1. Pb2BiTaO6 (Pmm2): DFT (PBEsol) harmonic mean of the directional hole effective masses 1.271 m₀
2. Fe12Pt3Pd (I4/mmm), -1% uniaxial deformation along [001]: EAM (force field) V/N 12.1 Å3/atom